Computed values

At the r²SCAN+rVV10 level, the etch step CH3Cl(g) → CH3 (on 1 O) + Cl (on 1 Ge) (CH3Cl breaking its C-Cl bond) on bare rutile GeO2(110) (1.07 nm² cell) (remark: not checked against measurements; sensitive to the slab's thickness) shows a binding energy of the reactant to the surface (negative if bound) of -0.84 eV and a reaction energy ΔE$_r$ (product relative to isolated reactants) of -1.64 eV. According to RPBE//r²SCAN+rVV10, the etch step (*O)2SiCl2 + Cl2(g) → (*O)SiCl3 + *OCl (Cl2 breaking the Si-O back bond; once the site has reacted with 1 HCl) on α-cristobalite SiO$_2$(101) surface with a coverage of 4.9 Cl/nm² (in-plane cell area of 1.63 nm²) (remark: not checked against measurements) has a binding energy of the reactant to the surface (negative if bound) of 0.22 eV and a reaction energy ΔE$_r$ (product relative to isolated reactants) of 2.00 eV. According to RPBE//r²SCAN+rVV10, the reaction H(g) + Cl* → HCl(g) (abstraction by a radical) at a surface C atom on otherwise H-covered C(001)-2×1 (diamond) (with an H-terminated C neighbour, 1.01 nm² supercell) (remark: not checked against measurements) has a binding energy before reaction (negative if bound) of 0.08 eV, a reaction energy from separated reactants to separated products of -1.09 eV, a reaction energy from separated reactants to adsorbed products, before desorption of -1.02 eV and a desorption energy of the volatile product of -0.08 eV. At the rev-vdW-DF2//r²SCAN+rVV10 level, the reaction S-H* + WF6 → S-WF5* + HF (first ligand exchange) on Ge(100)-(2×1), with one SH and one H on each dimer, and every SH on the same side of the row (1.28 nm² cell) (remark: not checked against measurements) shows a binding energy before reaction (negative if bound) of -0.24 eV, a reaction energy from separated reactants to separated products of 0.29 eV, a reaction energy from separated reactants to adsorbed products, before desorption of 0.28 eV and a desorption energy of the volatile product of 0.01 eV. At the RPBE//r²SCAN+rVV10 level, the reaction PH3(g) + CH3* → PH2* + CH4(g) (exchange with a surface group; the molecule's H atom bonds to the surface group's C atom, and the rest of the molecule stays on the surface) at a surface In atom on otherwise adsorbate-free InAs(110) surface (with an H-terminated As neighbour, 1.57 nm² supercell) (remark: not checked against measurements) shows a binding energy before reaction (negative if bound) of -0.14 eV, a reaction energy from separated reactants to separated products of -0.82 eV, a reaction energy from separated reactants to adsorbed products, before desorption of -0.66 eV and a desorption energy of the volatile product of -0.15 eV. According to HSE06-D3(BJ)//r²SCAN+rVV10, the reaction O-H* + BF3 → O-BF2* + HF (first ligand exchange) on hydroxylated α-Al$_2$O$_3$ (0001) with a bridging OH density of 15.3 nm⁻² (simulation cell of area 1.37 nm²) (remark: not checked against measurements) has an initial-state adsorption energy ΔE$_{ads}$ (negative if energetically favourable) of -1.49 eV, a reaction energy from separated reactants to separated products of -0.17 eV, a reaction energy from isolated reactants to adsorbed products (before desorption) of -0.83 eV and an energy of desorption of the volatile reaction product of 0.66 eV. At the HSE06-D3(BJ)//r²SCAN+rVV10 with a CCSD(T) cluster correction level, the etch step (*N)SiF3 + H2O(g) → *NH + SiF3(OH)(g) (H2O breaking the last Si-N back bond; once the site has reacted with 2 HF; the site also has a dative bond to *NH2) on β-Si$_3$N$_4$(10$\bar{1}$0) with NH$_2$ and NH coverages of 4.5 and 4.5 nm⁻² (in-plane cell area of 1.32 nm²) (remark: not checked against measurements) shows a binding energy of the reactant to the surface (negative if bound) of -0.60 eV and a reaction energy from separated reactants to separated products of -0.08 eV. According to rev-vdW-DF2//r²SCAN+rVV10, the etch step (*Si)2SiCl2 + F2(g) → (*Si)SiCl2F + *SiF (F2 breaking the Si-Si back bond; once the site has reacted with 1 Cl2) on Si(111) with one Cl on each top Si atom (cell area 1.15 nm²) (remark: not checked against measurements; an adsorbed atom starts beneath the surface; includes the strain of a crowded layer) has an initial-state adsorption energy E$_{ads}$ (negative values indicate binding) of -0.17 eV. According to r²SCAN+rVV10, the etch step HF(g) → F (on 2 Ni) + H (on 2 Ni) (HF breaking its H-F bond) on bare Ni(100) surface (cell area 0.96 nm²) (remark: not checked against measurements) has an initial-state adsorption energy E$_{ads}$ (negative values indicate binding) of -0.33 eV and a ΔE from the separated reactants to the product of -1.40 eV. According to rev-vdW-DF2//r²SCAN+rVV10, the reaction ZnEt2 → ZnEt* + Et* (dissociative adsorption) on bare Ta(110) surface (surface supercell of 1.23 nm²) (remark: not checked against measurements) has a binding energy before reaction (negative if bound) of -1.60 eV, a ΔE$_{rxn}$ from the separated reactants to the product of -2.60 eV and a reaction energy relative to the separated reactants, product at the best site found of -2.68 eV. According to HSE06-D3(BJ)//r²SCAN+rVV10, the reaction O-H* + Mn(iPr-amd)2 → O-Mn(iPr-amd)* + HiPr-amd (first ligand exchange; iPr-amd = N,N'-diisopropylacetamidinato) on hydroxylated monoclinic HfO2(-111), with 2.3 terminal OH and 2.3 bridging OH per nm² (1.31 nm² cell) (remark: not checked against measurements) has a binding energy before reaction (negative if bound) of -2.31 eV, a reaction energy from separated reactants to separated products of -1.20 eV, an overall reaction energy at the best site found, separated reactants to separated products of -1.42 eV, a reaction energy from separated reactants to adsorbed products, before desorption of -2.24 eV and a desorption energy of the volatile product of 1.04 eV. According to ωB97M-V//r²SCAN+rVV10, the reaction N2H4(g) + C2H5* → N2H3* + C2H6(g) (exchange with a surface group; the molecule's H atom bonds to the surface group's C atom, and the rest of the molecule stays on the surface) at a surface Ga atom on otherwise adsorbate-free GaN(11$\bar{2}$0) surface (with an H-terminated N neighbour, 1.14 nm² supercell) (remark: not checked against measurements) has a binding energy before reaction (negative if bound) of -2.01 eV, a reaction energy from separated reactants to separated products of -0.46 eV, an overall reaction energy at the best site found, separated reactants to separated products of -1.15 eV, a reaction energy from separated reactants to adsorbed products, before desorption of -0.89 eV and a desorption energy of the volatile product of 0.44 eV.